Simulation summary

- Zr0.87Ti0.13O2 glass: r2SCAN with HSE06's shift (remark: a learned potential made the glass) calculated optical band gap (Tauc) 4.442 eV, RI at 633 nm 2.241
- amorphous Si45C23H21N11 at 2.408 g/cm³: r2SCAN+rVV10 (remark: a learned potential made the glass) Cahill–Pohl κ_min at 300 K 1.5 W/m·K, Cahill minimum lattice thermal conductivity κ_min at high temperature 2.1 W/m·K, longitudinal sound velocity 8.72 km s⁻¹, shear-wave velocity V_S 5.32 km s⁻¹
- Zr0.5Te0.5O2 glass: r2SCAN+rVV10 (remark: a learned potential made the glass) Cahill–Pohl κ_min at 300 K 0.75 W/m·K, Cahill minimum lattice thermal conductivity κ_min at high temperature 0.80 W/m·K, longitudinal sound velocity 4.06 km s⁻¹, shear-wave velocity V_S 2.30 km s⁻¹
- amorphous In40Zn29Ga16Mg15 oxide: r2SCAN with HSE06's shift (remark: a learned potential made the glass) RI at 633 nm 2.049